Simulation summary

Within r²SCAN+rVV10, tetragonal LiTaOF4 [#82] is found to have a formation energy of -3.4 eV per atom. Within r2SCAN, Pd3AuS4 [P42/m] is found to have a formation energy of -0.4 eV per atom. Within r2SCAN, monoclinic Na2AgZrO4 [#12] is found to have a formation energy of -2.1 eV per atom. Within r²SCAN+rVV10, orthorhombic K2SnBr6 [#58] is found to have a formation energy of -1.3 eV per atom. Experiment gives K2SnBr6 (phase not stated) a formation enthalpy of -1218 kJ/mol (298 K).